{"formula": "Au4In5Sn3", "sg": "Fmm2", "xc": "r2SCAN meta-GGA", "lattice constant a [Å]": 9.414, "lattice constant b [Å]": 9.414, "lattice constant c [Å]": 13.14}
{"formula": "Mg2Rh2Zn", "sg": "P4/mbm", "xc": "r2SCAN meta-GGA", "lattice constant a [Å]": 6.488, "lattice constant c [Å]": 3.809}